Task: estimate the HSE06 hybrid DFT result for tetragonal Co2ZnTi3 in P4/mmm.
Answer: mean atomic volume 14 Å³/atom

Q: What does r2SCAN meta-GGA give for Mg2CdZn2Se5 in Imm2?
A: The mean atomic volume is 25 Å³/atom.

Task: estimate the SevenNet-l3i5 (machine-learned potential) result for orthorhombic Cu2GeS2Te in Imm2 (-2% axial strain in the [010] direction).
Answer: mean atomic volume 21 Å³/atom

Task: estimate the SevenNet-l3i5 (machine-learned potential) result for tetragonal CuLu2La in P4mm.
Answer: mean atomic volume 27 Å³/atom

Task: estimate the r²SCAN+rVV10 result for AlSbSiS in P3m1.
Answer: mean atomic volume 26 Å³/atom

Q: What does Stillinger-Weber (force field) give for Cd3S2Se in Cmc21?
A: The mean atomic volume is 26 Å³/atom.

Task: estimate the r2SCAN meta-GGA result for orthorhombic ZrLi2K2Se4 in C222.
Answer: mean atomic volume 29 Å³/atom

Task: estimate the MACE-MPA-0 (machine-learned potential) result for Ca2MgN2 in C2/m (+0.5% biaxial strain in the (001) plane).
Answer: mean atomic volume 18 Å³/atom